Calculated properties

## dissociation of SiIN(C(CH3)(NCH(CH3)2))(CH(CH3)2)* into iPr-amd* and SiI* on Si-terminated CoSi2(111), iPr-amd: N,N'-diisopropylacetamidinate
rev-vdW-DF2 results
length of the breaking N-Si bond in the transition state: 2.43 angstrom
magnitude of the imaginary vibrational wavenumber at the saddle point, slab kept rigid: 106 cm^-1
net Bader charge of the adsorbate at the transition state: -0.66 e
ZPE correction to Ea,fwd: -0.05 eV

## SiI2N(CH3)2* → N(CH3)2* + SiI2* on TiSi2(021) (C49, Si-term., a < c < b)
rev-vdW-DF2 results
remark: the saddle has no imaginary mode on a rigid slab; further bonds break past the saddle
length of the breaking N-Si bond in the transition state: 3.07 angstrom
net Bader charge of the adsorbate at the transition state: -1.14 e
ZPE correction to Ea,fwd: -0.04 eV

## SiN(a) → N(a) + Si(a) dissociation step on the Mo(321) facet
rev-vdW-DF2 results
remark: the barrier may be too low, as DFT didn't follow the whole path
length of the breaking N-Si bond in the transition state: 2.38 angstrom
magnitude of the imaginary vibrational wavenumber at the saddle point, slab kept rigid: 70 cm^-1
net Bader charge of the adsorbate at the transition state: -1.35 e
ZPE correction to Ea,fwd: -0.03 eV

## the reaction SiCl2N(CH3)2* → N(CH3)2* + SiCl2* on Si-terminated tetragonal WSi2(112)
rev-vdW-DF2 results
length of the breaking N-Si bond in the transition state: 2.56 angstrom
magnitude of the imaginary vibrational wavenumber at the saddle point, slab kept rigid: 60 cm^-1
net Bader charge of the adsorbate at the transition state: -0.73 e
ZPE correction to Ea,fwd: -0.04 eV